DFT results

1. Hf in place of one Rh atom 1.2 Å below the Rh(110) surface: rev-vdW-DF2 Δz of Hf from the topmost clean-surface atoms (positive outward) -1.05 Å, deviation of the hafnium atom from the regular lattice position 0.15 Å, distance between Hf and the closest Rh atom 2.65 Å, net charge on hafnium (Bader partitioning) 1.57 e, Δr_max (host atoms) 0.11 Å
2. Hf_Al defect 4.9 Å beneath the Al/Sc-terminated (111) surface of Al₃Sc: rev-vdW-DF2 Δz of Hf from the topmost clean-surface atoms (positive outward) -4.85 Å, deviation of the hafnium atom from the regular lattice position 0.08 Å, distance between Hf and the closest Al atom 2.89 Å, distance between Hf and the closest Sc atom 2.97 Å, net charge on hafnium (Bader partitioning) 0.29 e, Δr_max (host atoms) 0.18 Å
3. Hf substituting for one Al atom in the top layer of Al/Co-terminated CoAl(110): rev-vdW-DF2 Δz of Hf from the topmost clean-surface atoms (positive outward) 0.15 Å, deviation of the hafnium atom from the regular lattice position 0.15 Å, distance between Hf and the closest Co atom 2.53 Å, distance between Hf and the closest Al atom 2.90 Å, net charge on hafnium (Bader partitioning) 1.19 e, Δr_max (host atoms) 0.09 Å